Simulation summary

SrTiO<sub>3</sub> (perovskite, 8 f.u. cell, 4 Ba in place of Sr), one quasi-random cell, (001) film clamped to the lattice of LaNiO3, space group P42mc, pseudocubic axes a ≤ b by r2SCAN+rVV10 (remark: not checked against measurements; functionals give different forms of the perovskite cell; for one orientation of the dopants; omits the quantum motion that keeps real SrTiO3 non-polar; includes local shifts around the defects) -> site-averaged Ti polar displacement δ<sub>a</sub> 0.000 Å, average polar displacement of Ti along b 0.000 Å, average polar displacement of Ti along c 0.280 Å